Simulation summary

| compound | symmetry | functional | E_form [eV atom⁻¹] | expt. |
|---|---|---|---|---|
| FeSiO3 (ferrous metasilicate) | Pmma | r²SCAN+rVV10 | -2.29 | FeSiO3 (phase not stated): formation enthalpy = -1155 kJ/mol (298 K) |
| HfCuSi2 | P4/nmm | r²SCAN | -0.48 | - |